Simulation summary

Crystal  System  Functional  Remark  Result
bare W(110)  reaction [C4H9S]* + W(CO)6 → [C4H9S]W(CO)5* + CO at a full inhibitor layer of butanethiol (bound by BuSH → C4H9S* + ½ H2; 6.1 per nm²), 1.48 nm² cell, gas at 10 Pa  transition-state theory on optB88-vdW//r²SCAN+rVV10  not checked against measurements; a higher saddle may lie on the way; from a constrained structure, not a true saddle; the true top may be higher; with estimated vibrations  Arrhenius activation energy of the reaction from the adsorbed state (250 °C) 3.89 eV; log10 of the rate constant of the reaction from the adsorbed state in s⁻¹ (250 °C) -28.8; log10 of the reaction probability per collision (250 °C) -42.1
amorphous HfO2 with 6.7×10¹⁴ OH/cm²  reaction C8H11O3Si* + H* → C8H12O3Si at a full inhibitor layer of trimethoxy(phenyl)silane (bound by SiPh(OMe)3 + H* → SiC8H11O2* + CH4O; 2.5 per nm²), supercell area of 1.19 nm²  transition-state theory on r²SCAN+rVV10  this method missed its lab check on layers' densities and losses; an unconfirmed saddle; one patch of a glass that a learned potential made; with estimated vibrations  Arrhenius activation energy of the forward reaction (250 °C) 1.20 eV; log10 of the prefactor of the forward reaction in s⁻¹ (250 °C) 13.0; log10 of the rate constant of the forward reaction in s⁻¹ (250 °C) 1.4; log10 of the reverse rate constant in s⁻¹ (250 °C) 7.7
(101) surface of α-cristobalite SiO2 with 4.9 single Si-OH groups per nm²  reaction Ru(tmm)(CO)3 → Ru(tmm)(CO)2* + CO (Ru(tmm)(CO)3 = tricarbonyl(trimethylenemethane)ruthenium) at a full inhibitor layer of (dimethylamino)trimethylsilane (bound by SiMe3(NMe2) + H* → SiC3H9* + C2H7N; 2.5 per nm²), less one molecule per cell,, supercell area of 1.63 nm²  r²SCAN+rVV10  not checked against measurements  transition-state energy (relative to the separated reactants) 1.15 eV; activation barrier (from the adsorbed state) 1.91 eV; shift of the transition-state energy by the inhibitor (inhibited less uninhibited surface, each at its best site) 0.04 eV; reaction energy (from the separated reactants to the adsorbed products) 0.73 eV; reaction energy (from the separated reactants to the separated products) 1.01 eV
Si(100)-(2×1), with one H on each dimer atom, carrying the product of Si-H* + Ru(EtCp)(dmpd) → Si-Ru(EtCp)* + Hdmpd  H2 adsorbed, supercell area of 1.18 nm²  r²SCAN+rVV10  the reference surface relaxed to a lower form  change in the cell's dipole moment on adsorption (positive if its positive end points outward) -0.15 e Å; zero-point correction to the adsorption energy 0.03 eV; harmonic entropy of adsorption (250 °C, 1 bar) -54 J/(mol K)
bare TiN(100)  MoO2Cl2 adsorbed on a full inhibitor layer of 1,2-ethanedithiol (bound by ethanedithiol → C2H5S2* + ½ H2; 3.4 per nm²), less one molecule per cell,, 1.78 nm² cell, gas at 10 Pa  transition-state theory on r²SCAN+rVV10  not checked against measurements; the reference layer relaxed to a lower form; with estimated vibrations  log10 of the equilibrium fractional coverage by the intact molecule, ignoring reactions (400 °C) 0.0
bare Cu(111)  reaction C6H13S* → C6H13* + S* at a full inhibitor layer of hexanethiol (bound by HexSH → C6H13S* + ½ H2; 6.1 per nm²), 1.48 nm² cell  transition-state theory on rev-vdW-DF2//r²SCAN+rVV10  r2SCAN+rVV10 missed its lab check on layers' densities and losses; the product can fall back, so it assumes a further step that takes 1 s; the products may lie far above their lowest places; with estimated vibrations  log10 of the net rate per site in s⁻¹, ignoring competing reactions (150 °C) -15.2
Cu2O(100) with 5.6 bridging OH per nm² (a model of copper's native oxide), carrying the product of O-H* + Mo(NMe2)4 → O-Mo(NMe2)3* + HNMe2  H2 adsorbed, in-plane cell area 1.43 nm², pressure of the gas 10 Pa  transition-state theory on HSE06-D3(BJ)//r²SCAN+rVV10  not checked against measurements  log10 of the equilibrium fractional coverage by the intact molecule, ignoring reactions (250 °C) -8.3
amorphous MoO3 with 4.1 OH per nm² (a model of molybdenum's native oxide), carrying the product of O-H* + Ru(tmm)(CO)3 → O-Ru(CO)3(tmm·H)*  reaction Ru(CO)3(tmm·H)* + H2 → RuH(CO)3* + tmm·H2, 1.46 nm² cell  r²SCAN+rVV10  not checked against measurements; one patch of a glass that a learned potential made  activation barrier (from the adsorbed state) 1.41 eV; transition-state energy (relative to the separated reactants) 1.16 eV; reaction energy (from the separated reactants to the adsorbed products) -0.47 eV; reaction energy (from the separated reactants to the separated products) 0.39 eV; desorption energy of the gaseous product 0.85 eV
bare Ru(0001)  dicobalt hexacarbonyl tert-butylacetylene adsorbed, 1.01 nm² cell  r²SCAN+rVV10  the adsorbed molecule has a nearly broken bond  shortest distance from the molecule's Co to the surface's Ru 2.58 Å
bare molybdenum(110)  reaction MoF6 → MoF4* + F* + F* at a full inhibitor layer of bis(dimethylamino)dimethylsilane (bound by SiMe2(NMe2)2 → SiC6H17N2* + ½ H2; 2.0 per nm²), in-plane cell area 1.54 nm², pressure of the gas 10 Pa  transition-state theory on r²SCAN+rVV10  not checked against measurements; an upper limit; the inhibitors move aside, over an unknown barrier; with estimated vibrations  log10 of the reaction probability per collision (400 °C) 0.0
amorphous WO3 surface bearing 4.1 OH groups per square nanometer, a model of the native oxide on W metal  reaction C5H13O2Si* + H2 → C5H14O2Si + H* at a full inhibitor layer of trimethoxy(propyl)silane (bound by Si(nPr)(OMe)3 + H* → SiC5H13O2* + CH4O; 2.0 per nm²), supercell area of 1.46 nm²  HSE06-D3(BJ)//r²SCAN+rVV10  r2SCAN+rVV10 missed its lab check on layers' densities and losses; one patch of a glass that a learned potential made  reaction energy (from the separated reactants to the adsorbed products) 1.11 eV; reaction energy (from the separated reactants to the separated products) 2.10 eV; desorption energy of the gaseous product 0.99 eV
wz-CoO(0001) with 5.7 bridging OH nm⁻², as a model of the native oxide on cobalt  reaction HfCp2Me2 → Hf(C5H5)2Me* + Me* (HfCp2Me2 = bis(cyclopentadienyl)dimethylhafnium), supercell area of 1.40 nm²  HSE06-D3(BJ)//r²SCAN+rVV10  r2SCAN+rVV10 missed its lab check on barriers; a lower path may exist  activation barrier (from the adsorbed state) 0.48 eV; transition-state energy (relative to the separated reactants) -0.38 eV
amorphous Al2O3 with 7.2×10¹⁴ OH/cm²  reaction O-H* + RuO4 → O-RuO3(OH)*, in-plane cell area 1.11 nm², pressure of the gas 10 Pa  transition-state theory on optB88-vdW//r²SCAN+rVV10  r2SCAN+rVV10 missed its lab check on sticking probabilities; one patch of a glass that a learned potential made; the slab has a lower form  log10 of the reverse rate constant in s⁻¹ (250 °C) 4.8
amorphous InGaZnO4 with 6.9×10¹⁴ OH/cm²  reaction O-H* + Hf(MeCp)2Me(OMe) → O-Hf(MeCp)2(OMe)* + CH4 (Hf(MeCp)2Me(OMe) = methoxo(methyl)bis(methylcyclopentadienyl)hafnium), supercell area of 1.16 nm²  optB88-vdW//r²SCAN+rVV10  not checked against measurements; one patch of a glass that a learned potential made; the slab has a lower form  reaction energy (from the separated reactants to the adsorbed products) -2.74 eV; reaction energy (from the separated reactants to the separated products) -2.62 eV; desorption energy of the gaseous product 0.12 eV